First-principles data

compound & system & functional & remark & ΔΦBn (doped − undoped) [eV] \\
\hline
Pd(001) contact on GaAs(001) with Ga replaced by Ge at the interface & 0.78·10¹⁴ at./cm² & DFT (r2SCAN) & an idealized interface; this method failed its lab check on Si and Ge & -0.02 \\